Calculated properties

monoclinic Nb$_{5}$Ta$_{2}$C$_{7}$ [No. 12] (on the lattice of Ta2Nb5N7) was studied in PBEsol, where its average nearest-neighbor distance equals 2.175 Å and its C-site bond length averaged over the 6 nearest neighbours equals 2.191 Å.
orthorhombic Nb$_{4}$TaN$_{5}$ [No. 38] (-0.8% biaxial strain in the (001) plane) was studied in PBEsol, where its atomic volume equals 10.5 Å³/atom.
Within LDA, rhombohedral NiCoSi$_{4}$ [No. 166] (+1% biaxial strain in the (0001) plane) is found to have an atomic volume of 12.5 Å³/atom.
Within PBEsol, ScIn3N4 [Cm] (+2.4% biaxial strain in the (001) plane, other dimensions held) is found to have an average in-plane stress (tensile positive) of 6.705 GPa.
Fe5Co2PdNi2 [P4/mmm] (+1.5% uniaxial strain along [001]) was studied in PBE, where its DOS within ~0.2 eV of E$_{F}$ equals 1.194 states/eV per atom, its spin polarization around the Fermi energy equals -74.92 % and its largest local magnetic moment (spin contribution) equals 2.882 μ_B.
Within PBE+D3(BJ), tetragonal SrSe$_{2}$ [No. 139] (on the lattice of CaSe2) is found to have an average nearest-neighbor distance of 2.669 Å and a Sr-site bond length averaged over the 8 nearest neighbours of 3.028 Å.
hexagonal GaCoTb$_{3}$S$_{7}$ [No. 173] was studied in PBE, where its formation energy per atom equals -1.76 eV atom⁻¹.
Within PBEsol, Rb2TeCl3Br3 [R3m] (+3% uniaxial strain along [11-20]) (remark: doubtful) is found to have a conduction-band effective mass of 0.47 m0.